DFT results

PBEsol on HSE06 geometries run on AlN (aluminium nitride), N_Al center, charge -1, spin 1/2, about Cs symmetry, nucleus: Al with 4 N at 1.87 to 1.95 Å, 2.33 Å from the atom with the most spin, mean of 2 alike (remark: the isotropic part lacks core polarization) finished: isotropic ²⁷Al hyperfine coupling a = 19.9 MHz, axial ²⁷Al hyperfine coupling b (A∥ = a + 2b) = 1.83 MHz
rev-vdW-DF2 run on NH2/NH-terminated β-Si3N4(0001) (6.0 NH2 nm⁻², 6.0 NH nm⁻²), band of the Mo-C stretch of C bonded to Mo and O (the higher in wavenumber of 2 such; one mode per cell) at the reacting site after the step Mo(CO)6 → Mo(CO)5* + CO, slab model with a cell area of 1.5 nm² (remark: the product may have lower forms) finished: mean length of the stretching bonds = 1.981 Å